[M06-2X] Al1 B1 N1 P1 (P3m1, #156), P = 10 GPa: computed band gap = 4.14 eV
[TM] intermetallic AuCu₂Zn (I4/mmm, #139): computed band gap = 0.00 eV